Computed values

HISS gives Si_3≡Si• with added O near the interface of nitrided SiO<sub>2</sub> on Si(001) (1.4 Å from interface 1 on the Si side) (remark: one site in one model; shallow levels aren't counted; a lower structure may be missing; the passivant also bonds to other atoms; the defect moves or rebonds away from this site) a stable charge with the Fermi level at the VBM of Si of 1 e and a stable charge with the Fermi level at the CBM of Si of -1 e.